Computed values

compound & space group & system & functional & remark & result \\
\hline
Au$_{2}$Ga$_{2}$Sn & P6$_{3}$/mmc, No. 194 & substitutional Si on the Ga site, substitution level 1/12 & DFT (LDA) & - & density of states within about 0.4 eV of the Fermi energy 0.331 states/eV per atom \\
NbFe$_{2}$In & Fm$\bar{3}$m, No. 225 & neutral antisite In on the Nb sublattice, 32 atoms/cell & HSEsol & - & density of states within about 0.4 eV of the Fermi energy 0.336 states/eV per atom \\
MnFeBr$_{4}$ & R$\bar{3}$m, No. 166 & substitutional Cl on the Br site (next to 3 Mn), substitution level 1/16 & r²SCAN+rVV10 & doubtful: the cells may be in different spin or electronic states, so their differences needn't come from the stated change & density of states within about 0.4 eV of the Fermi energy 0.247 states/eV per atom \\
ordered W$_{0.8}$Mo$_{0.2}$ & I4/m, No. 87 & neutral W monovacancy, 25 atoms/cell & DFT-HSE06 & - & density of states within about 0.4 eV of the Fermi energy 0.421 states/eV per atom \\
LaTe$_{2}$S & - & neutral La monovacancy in a sheet, 32 atoms/cell & DFT-PBEsol & - & density of states within about 0.4 eV of the Fermi energy 0.361 states/eV per atom \\
Sn3SiGe4 & Cm & - & r²SCAN+SOC & - & density of states within about 0.4 eV of the Fermi energy 0.079 states/eV per atom \\
PdSeS & P2$_{1}$3, No. 198 & - & DFT-r2SCAN & - & density of states within about 0.4 eV of the Fermi energy 0.577 states/eV per atom \\
YAg5 & F-43m & neutral Y-on-Ag antisite (6-fold site), 24-atom cell & DFT-PBEsol & - & density of states within about 0.4 eV of the Fermi energy 0.436 states/eV per atom \\
V$_{3}$B$_{2}$ & P4/mbm, No. 127 & substitutional Cu on the vanadium site (6-fold site), 16.7% Cu substitution & DFT-PBEsol & - & density of states within about 0.4 eV of the Fermi energy 0.630 states/eV per atom \\
Ba$_{2}$Pt$_{8}$As & Cm, No. 8 & - & rev-vdW-DF2 & - & density of states within about 0.4 eV of the Fermi energy 0.531 states/eV per atom \\
V$_{3}$Se$_{3}$S & Cm, No. 8 & - & DFT-r2SCAN & doubtful: the cells may be in different spin or electronic states, so their differences needn't come from the stated change & density of states within about 0.4 eV of the Fermi energy 0.464 states/eV per atom; DOS spin polarization near E$_{F}$ 97.18 %; maximum local spin moment 2.286 Bohr magnetons \\
ordered In$_{0.625}$Ga$_{0.375}$Te & I4/mmm, No. 139 & neutral antisite In on the Te sublattice (next to 1 Ga and 5 In), 32 atoms/cell & DFT-HSE06 & - & density of states within about 0.4 eV of the Fermi energy 0.350 states/eV per atom \\
Ge3Si11C2 & P1 & neutral Si vacancy (site 9 of 11), 32-atom cell & DFT-r2SCAN & - & density of states within about 0.4 eV of the Fermi energy 0.142 states/eV per atom \\
Sc3Zn4Si2 & P31m & In substituting for Si, 1 in 6 & optB88-vdW & - & density of states within about 0.4 eV of the Fermi energy 0.359 states/eV per atom \\
TiPd$_{2}$ & I4/mmm, No. 139 & substitutional Ta on the Pd site, substitution level 1/18 & BEEF-vdW & - & density of states within about 0.4 eV of the Fermi energy 0.769 states/eV per atom \\
MnAu$_{2}$Ga & Pmmm, No. 47 & neutral Au monovacancy (site 2 of 2), 32 atoms/cell & r²SCAN+rVV10 & - & density of states within about 0.4 eV of the Fermi energy 0.361 states/eV per atom; total spin moment m$_{s}$ of the cell 0.052 Bohr magnetons; maximum local spin moment 4.277 Bohr magnetons \\
HfZrAsP & P$\bar{3}$m1, No. 164 & neutral Zr monovacancy, 32 atoms/cell & DFT-r2SCAN & - & density of states within about 0.4 eV of the Fermi energy 0.351 states/eV per atom \\
TaNi7 & P-6m2 & neutral N interstitial, 24-atom cell & SG4 & - & density of states within about 0.4 eV of the Fermi energy 1.156 states/eV per atom \\
W$_{2}$B (tungsten hemiboride) & I4/mcm, No. 140 & substitutional Se on the B site, substitution level 1/8 & DFT (LDA) & - & density of states within about 0.4 eV of the Fermi energy 0.563 states/eV per atom \\
V$_{3}$Fe & Pm$\bar{3}$n, No. 223 & substitutional Al on the Fe site, substitution level 1/8 & DFT-HSE06 & - & density of states within about 0.4 eV of the Fermi energy 0.518 states/eV per atom \\
NiAlGe & F$\bar{4}$3m, No. 216 & substitutional Zn on the Ni site, substitution level 1/8 & DFT-HSE06 & - & density of states within about 0.4 eV of the Fermi energy 0.229 states/eV per atom \\
PtCuAl$_{6}$ & P4/mmm, No. 123 & neutral antisite Al on the Pt sublattice, 32 atoms/cell & DFT-r2SCAN & - & density of states within about 0.4 eV of the Fermi energy 0.294 states/eV per atom \\
La2TiIr3Si4 & P-4m2 & neutral Si vacancy (site 3 of 3), 30-atom cell & rev-vdW-DF2 & - & density of states within about 0.4 eV of the Fermi energy 0.698 states/eV per atom \\
Mg$_{2}$Pt$_{3}$Ga$_{2}$ & R$\bar{3}$m, No. 166 & neutral Ga self-interstitial, 28 atoms/cell & r²SCAN+rVV10+SOC & - & density of states within about 0.4 eV of the Fermi energy 0.203 states/eV per atom \\
Mg3In2Sn3 & P-1 & Bi substituting for Sn (next to 4 In, 6 Mg and 2 Sn), 1 in 12 & AM05 & - & density of states within about 0.4 eV of the Fermi energy 0.425 states/eV per atom \\
Ag$_{4}$Pt$_{5}$ & I4/mmm, No. 139 & - & DFT-PBEsol & - & density of states within about 0.4 eV of the Fermi energy 0.930 states/eV per atom; Voigt–Reuss–Hill shear modulus 56.50 GPa; Young's modulus (Voigt–Reuss–Hill average) 154.8 GPa; elastic constant C$_{11}$ 303.6 GPa; elastic constant C$_{12}$ 125.5 GPa; elastic constant C$_{13}$ 168.3 GPa \\
RuAg2Zn5 & C2/m & Ga substituting for Zn (next to 4 Ru and 8 Zn), 1 in 20 & r²SCAN-L & doubtful: the average over energy may be far from the value at the Fermi level itself, and can even change the other way & density of states within about 0.4 eV of the Fermi energy 0.367 states/eV per atom \\
La2Pd5PtGa & Cm & - & rMS-RPBEl & - & density of states within about 0.4 eV of the Fermi energy 0.358 states/eV per atom \\
Ir$_{7}$Ga & Fm$\bar{3}$m, No. 225 & - & DFT-HSE06 & - & density of states within about 0.4 eV of the Fermi energy 0.545 states/eV per atom \\
ZrMnZn$_{4}$ & F$\bar{4}$3m, No. 216 & - & DFT-HSE06 & - & density of states within about 0.4 eV of the Fermi energy 0.457 states/eV per atom; DOS spin polarization near E$_{F}$ -41.90 %; maximum local spin moment 3.963 Bohr magnetons \\
Zr$_{2}$NbPt$_{9}$ & P4/mmm, No. 123 & substitutional Cu on the Pt site (site 2 of 4), substitution level 1/18 & DFT-r2SCAN & doubtful: the average over energy may be far from the value at the Fermi level itself, and can even change the other way & density of states within about 0.4 eV of the Fermi energy 0.764 states/eV per atom \\
Sr3Mg2 & P4/mbm & Zr substituting for Sr (4-fold site), 1 in 18 & DFT-PBEsol & - & density of states within about 0.4 eV of the Fermi energy 1.123 states/eV per atom \\